Computed values

r²SCAN+rVV10 gives the reaction O-[C3H9Si]* + Si(NCO)4 → O-Si(NCO)3* + [C3H9Si]NCO at a full inhibitor layer of (dimethylamino)trimethylsilane (bound by SiMe3(NMe2) + H* → SiC3H9* + C2H7N; 2.8 per nm²), less one molecule per cell, on amorphous SiO2 with 4.1 OH per 100 Å² of surface (1.45 nm² of surface per supercell) (remark: not checked against measurements; one patch of a glass that a learned potential made; the slab has a lower form) a transition-state energy (relative to the separated reactants) of 1.55 eV, an activation barrier (from the adsorbed state) of 2.47 eV, a reaction energy (from the separated reactants to the adsorbed products) of -0.61 eV and a reaction energy (from the separated reactants to the separated products) of -0.17 eV.
transition-state theory on rev-vdW-DF2//r²SCAN+rVV10 gives the reaction Ge-H* + RuO4 → Ge-(RuO4·H)* on (2×1)-reconstructed Si0.5Ge0.5(100) with each dimer atom capped by one H (1.22 nm² supercell, gas pressure 10 Pa) (remark: this method missed its lab check on sticking probabilities; a lower, reacted state exists; one random arrangement of the alloy; with estimated vibrations) a log10 of the rate constant of the reaction from the adsorbed state in s⁻¹ (250 °C) of 11.9.
transition-state theory on optB88-vdW//r²SCAN+rVV10 gives the reaction Hf(OiPr)4 → C12H27HfO4* + H* (by C-H scission; Hf(OiPr)4 = tetraisopropoxohafnium) at a full inhibitor layer of acetylacetone (enol) (bound by Hacac → C5H7O2* + ½ H2; 2.7 per nm²) on clean copper (111) surface (1.48 nm² supercell, gas pressure 10 Pa) (remark: not checked against measurements; an unconfirmed saddle; the inhibitors move aside, over an unknown barrier; with estimated vibrations) a log10 of the rate constant of the reaction from the adsorbed state in s⁻¹ (250 °C) of 4.8.
r²SCAN+rVV10 predicts that the reaction O-[C2H6ClSi]* + HfCl4 → O-HfCl3* + [C2H6ClSi]Cl at a full inhibitor layer of dichlorodimethylsilane (bound by SiMe2Cl2 + H* → SiC2H6Cl* + HCl; 3.3 per nm²) on amorphous HfO2 with 6.7 OH per nm² (1.19 nm² cell) (remark: not checked against measurements; one patch of a glass that a learned potential made) has a reaction energy (from the separated reactants to the adsorbed products) of -0.04 eV and a reaction energy (from the separated reactants to the separated products) of 0.51 eV.
transition-state theory on optB88-vdW//r²SCAN+rVV10 predicts that the reaction RuCp2 → Ru(C5H5)* + C5H5* (RuCp2 = bis(cyclopentadienyl)ruthenium) on amorphous InGaZnO4 with 6.9 OH per 100 Å² of surface (1.16 nm² supercell, gas pressure 10 Pa) (remark: r2SCAN+rVV10 missed its lab check on sticking probabilities; one patch of a glass that a learned potential made; other bonds change too; the product can fall back, so it assumes a further step that takes 1 s; the saddle may be that of another motion; the slab has a lower form; with estimated vibrations) has a log10 of the net rate per site in s⁻¹, ignoring competing reactions (150 °C) of -24.3, a log10 of the net rate per site in s⁻¹, ignoring competing reactions (250 °C) of -22.2, a log10 of the net rate per site in s⁻¹, ignoring competing reactions (350 °C) of -20.9 and a log10 of the net rate per site in s⁻¹, ignoring competing reactions (450 °C) of -19.9.
transition-state theory on rev-vdW-DF2//r²SCAN+rVV10 predicts that the reaction Ru(C5H5)(CO)2* + H2 → RuH(CO)2* + CpH on amorphous WO3 with 4.1 OH per nm² (a model of tungsten's native oxide), carrying the product of O-H* + RuCpEt(CO)2 → O-Ru(C5H5)(CO)2* + C2H6 (1.46 nm² supercell, gas pressure 10 Pa) (remark: not checked against measurements; a lower path may exist; one patch of a glass that a learned potential made; other bonds change too; the precursor's own reaction is doubtful) has a log10 of the net rate per site in s⁻¹, ignoring competing reactions (150 °C) of -16.4, a log10 of the net rate per site in s⁻¹, ignoring competing reactions (250 °C) of -12.3, a log10 of the net rate per site in s⁻¹, ignoring competing reactions (350 °C) of -9.5 and a log10 of the net rate per site in s⁻¹, ignoring competing reactions (450 °C) of -7.5.
r²SCAN+rVV10 predicts that the reaction C5H14NSi* → CH2* + C4H12NSi* at a full inhibitor layer of (dimethylamino)trimethylsilane (bound by SiMe3(NMe2) → SiC5H14N* + ½ H2; 2.0 per nm²) on bare Mo(110) (1.54 nm² cell) has a Bader charge of the reacting Mo atom at the transition state of 0.22 e, a Bader charge of the reacting Si atom at the transition state of 2.48 e, a Bader charge of the reacting C atom at the transition state of -1.08 e and a Bader charge of the reacting N atom at the transition state of -1.44 e.
transition-state theory on rev-vdW-DF2//r²SCAN+rVV10 gives the reaction Ru(tmm)(CO)3 → C7H5O3Ru* + H* (by C-H scission; Ru(tmm)(CO)3 = tricarbonyl(trimethylenemethane)ruthenium) at a full inhibitor layer of butyltrihydroxysilane (bound by Si(nBu)(OH)3 → SiC4H11O3* + ½ H2; 5.1 per nm²) on clean ruthenium (0001) surface (1.57 nm² supercell, gas pressure 10 Pa) (remark: not checked against measurements; from a constrained structure, not a true saddle; the final products' energy is unknown; the inhibitors move aside, over an unknown barrier; with estimated vibrations) a log10 of the net rate per site in s⁻¹, ignoring competing reactions (150 °C) of -46.9, a log10 of the net rate per site in s⁻¹, ignoring competing reactions (250 °C) of -38.2 and a log10 of the net rate per site in s⁻¹, ignoring competing reactions (350 °C) of -32.2.
transition-state theory on r²SCAN+rVV10 gives H2 adsorbed on a full inhibitor layer of HCOOH (bound by HCOOH → CHO2* + ½ H2; 5.6 per nm²) on bare TiN(100) slab (1.78 nm² supercell, gas pressure 10 Pa) (remark: this method missed its lab check on layers' densities and losses) a log10 of the equilibrium fractional coverage by the intact molecule, ignoring reactions (250 °C) of -7.7.
optB88-vdW//r²SCAN+rVV10 predicts that the reaction Ru(EtCp)2 → Ru(EtCp)* + EtCp* (Ru(EtCp)2 = bis(ethylcyclopentadienyl)ruthenium) on bare NiAl(110) (0.92 nm² cell) (remark: not checked against measurements) has a reaction energy (from the separated reactants to the adsorbed products, with the surface annealed) of -0.40 eV.
transition-state theory on rev-vdW-DF2//r²SCAN+rVV10 predicts that the reaction HfCl4 → HfCl3* + Cl* at a full inhibitor layer of butylphosphonic acid (bound by BuPO3H2 → PC4H10O3* + ½ H2; 4.8 per nm²), less one molecule per cell, on clean platinum (111) surface (1.67 nm² supercell, gas pressure 10 Pa) (remark: not checked against measurements; an unconfirmed saddle; the product can fall back, so it assumes a further step that takes 1 s; the reference layer relaxed to a lower form; with estimated vibrations) has a log10 of the net rate per site in s⁻¹, ignoring competing reactions (150 °C) of -2.7, a log10 of the net rate per site in s⁻¹, ignoring competing reactions (250 °C) of -2.0 and a log10 of the net rate per site in s⁻¹, ignoring competing reactions (350 °C) of -1.5.
transition-state theory on HSE06-D3(BJ)//r²SCAN+rVV10 gives the reaction O-H* + WF6 → O-WF5* + HF at a full inhibitor layer of (dimethylamino)trimethylsilane (bound by SiMe3(NMe2) + H* → SiC3H9* + C2H7N; 2.7 per nm²) on amorphous Al2O3 with 7.2 OH per 100 Å² of surface (1.11 nm² supercell, gas pressure 10 Pa) (remark: not checked against measurements; one patch of a glass that a learned potential made; the slab has a lower form; with estimated vibrations) a log10 of the net rate per site in s⁻¹, ignoring competing reactions (250 °C) of -12.6, a log10 of the net rate per site in s⁻¹, ignoring competing reactions (400 °C) of -9.9 and a log10 of the net rate per site in s⁻¹, ignoring competing reactions (550 °C) of -8.2.